First-principles data

crystal	system	theory	remark	result
gas-phase dissociation Me2S2⁺ → SMe⁺ (rearranged) + SMe	parent molecule: dimethyl disulfide	ωB97M-V//ωB97X-D3(BJ)	not checked against measurements	dissociation energy at 0 K 2.60 eV
bare β-Ga2O3(010)	Cl atom (bonded to Mo, and to Ga of the surface; one of 2 alike) of intact adsorbed MoO2Cl2, coverage 0.73 per nm²	HSE06 ΔSCF on r2SCAN+rVV10 geometries	not checked against measurements; the surface is metastable, as it has a lower form; at best metastable, as a reacted form is lower	core-level Cl 2p3/2 binding-energy shift (relative to Cl bonded to Mo in gaseous MoO2Cl2) -1.91 eV